Calculated properties

## monoclinic HfO2 (P21/c), As on O's site, on the O site with 4 Hf neighbours at a mean 2.20 Å, net spin 0 μB at charge +3 and 1 μB at charge +2, in a metastable form at charge +2
HISS results
remark: it has rearranged away from the named sites; one charge is never the lowest (negative U); such barriers missed their lab check, and real ones can be far lower
ΔE_b for e⁻ capture (Marcus), initial charge state +3: 0.01 eV

## diamond cubic Si (Fd-3m), Ge on Si's site next to a vacancy of Si, net spin 0 μB at charge 0 and 1 μB at charge -1, in a metastable form at charge -1
DD-r2SCAN results
remark: the spin is unsure; a lower electronic state was found; such barriers missed their lab check, and real ones can be far lower
ΔE_b for e⁻ capture (Marcus), initial charge state 0: 0.11 eV
nonradiative hole capture barrier in the Marcus approximation, charge state -1 before capture: 0.37 eV